First-principles data

Compound	Symmetry	System	Method	Average DOS within approximately ±0.4 eV of the Fermi level [states/eV per atom]
hexagonal Au2GaSr	P63/mmc	point defect Pt_Au, 1/16 substitution	DFT-PBEsol	0.452
monoclinic Al8Mo2W	C2/m	point defect Ga_Al (next to 8 Al, 3 Mo and 1 W), 1/24 substitution	DFT-PBEsol	0.203
monoclinic MoTa7	P2/m	point defect W_Ta (site 2 of 4), 1/28 substitution	MGGAC	1.080
tetragonal Cu4Ga3PtY2	P-4m2	point defect Zr_Y, 1/8 substitution	hybrid DFT (HSE06)	0.430
monoclinic GaGeMg2	P21/m	-	DFT (LDA)	0.252
VCr2AlB4	Pmmm	neutral O interstitial, 32-atom cell	DFT (LDA)	0.368
Mo3VS4Se4	Imm2	Fe substituting for Mo (next to 4 S and 2 Se), 1 in 6	rVV10	0.192
monoclinic Se2Te2TiZr	P2/m	-	OFR2	0.372